Vacancy-mediated migration of Ru in TaSi2 (P6222, hexagonal) (substitutional on the Ta site, paired with V_Ta) was studied in RPBE on r2SCAN geometries (remark: the same calculation in r2SCAN missed its lab check; an upper bound), where its activation energy of diffusion at a fixed vacancy concentration equals 5.26 eV. Vacancy-mediated migration of Ta in TiAl3 (I4/mmm, tetragonal) (substitutional on the Al site, paired with V_Al) was studied in optB86b-vdW on r2SCAN geometries (remark: the same calculation in r2SCAN missed its lab check; a lower, disordered structure isn't counted; an upper bound), where its activation energy of diffusion at a fixed vacancy concentration equals 0.94 eV. Vacancy-mediated migration of Ni in MoSi2 (I4/mmm, tetragonal) (substitutional on the Mo site, paired with V_Mo) was studied in RPBE on r2SCAN geometries (remark: the same calculation in r2SCAN missed its lab check; may not be converged with the cell's size; an upper bound), where its activation energy of diffusion at a fixed vacancy concentration equals 5.46 eV. Within optB86b-vdW on r2SCAN geometries, vacancy-mediated migration of Ni in W2C (P-31m, trigonal) (substitutional on the W site, paired with V_W) (remark: the same calculation in r2SCAN missed its lab check) is found to have an activation energy of diffusion at a fixed vacancy concentration of 2.47 eV. Vacancy-mediated migration of Al in WSi2 (I4/mmm, tetragonal) (substitutional on the Si site, paired with V_Si) was studied in PBEsol on r2SCAN geometries (remark: the same calculation in r2SCAN missed its lab check; may not be converged with the cell's size), where its activation energy of diffusion at a fixed vacancy concentration equals 0.80 eV. Cu migration by the vacancy mechanism in Ti2AlN (P63/mmc) (on Al's site, paired with a vacancy of Al) was studied in optB86b-vdW on r2SCAN geometries (remark: the same calculation in r2SCAN missed its lab check), where its activation energy of diffusion at a fixed vacancy concentration equals 0.81 eV. Vacancy-mediated migration of Si in TiC (Fm-3m, cubic) (substitutional on the C site, paired with V_C) was studied in r2SCAN meta-GGA (remark: this method missed its lab check), where its activation energy of diffusion at a fixed vacancy concentration equals 2.11 eV. Vacancy-mediated migration of Zn in HfN (Fm-3m, cubic) (substitutional on the Hf site, paired with V_Hf) was studied in r2SCAN meta-GGA (remark: this method missed its lab check), where its activation energy of diffusion at a fixed vacancy concentration equals 3.76 eV. Ru migration by the vacancy mechanism in Nb4N3 (I4/mmm) (on Nb's site, paired with a vacancy of Nb) was studied in r2SCAN meta-GGA (remark: this method missed its lab check), where its activation energy of diffusion at a fixed vacancy concentration equals 3.13 eV. Within optB86b-vdW on r2SCAN geometries, Sn migration by the vacancy mechanism in TiSi2 (Fddd) (on Si's site, paired with a vacancy of Si, axes a < b < c) (remark: the same calculation in r2SCAN missed its lab check) is found to have an activation energy of diffusion at a fixed vacancy concentration of 0.41 eV. Ag migration by the vacancy mechanism in Al3Sc (Pm-3m) (on Al's site, paired with a vacancy of Al) was studied in PBEsol on r2SCAN geometries (remark: the same calculation in r2SCAN missed its lab check), where its activation energy of diffusion at a fixed vacancy concentration equals 1.17 eV. Vacancy-mediated migration of Rh in NiAl (Pm-3m, cubic) (substitutional on the Ni site, paired with V_Ni) was studied in RPBE on r2SCAN geometries (remark: the same calculation in r2SCAN missed its lab check), where its activation energy of diffusion at a fixed vacancy concentration equals 2.78 eV. Within RPBE on r2SCAN geometries, vacancy-mediated migration of Co in MoP (P-6m2, hexagonal) (substitutional on the Mo site, paired with V_Mo) (remark: the same calculation in r2SCAN missed its lab check) is found to have an activation energy of diffusion at a fixed vacancy concentration of 3.51 eV. Ru migration by the vacancy mechanism in CoSi2 (Fm-3m) (on Co's site, paired with a vacancy of Co) was studied in PBEsol on r2SCAN geometries (remark: the same calculation in r2SCAN missed its lab check; an upper bound), where its activation energy of diffusion at a fixed vacancy concentration equals 2.11 eV. Vacancy-mediated migration of Ru in Mo2N (I41/amd, tetragonal) (substitutional on the Mo site, paired with V_Mo) was studied in r2SCAN meta-GGA (remark: this method missed its lab check; the host's order may not be its lowest; the perfect host can distort, which makes this less sure; may not be converged with the cell's size; a lower path may be missing), where its activation energy of diffusion at a fixed vacancy concentration equals 2.35 eV. Vacancy-mediated migration of Mo in ZrN (Fm-3m, cubic) (substitutional on the Zr site, paired with V_Zr) was studied in optB86b-vdW on r2SCAN geometries (remark: the same calculation in r2SCAN missed its lab check), where its activation energy of diffusion at a fixed vacancy concentration equals 3.84 eV.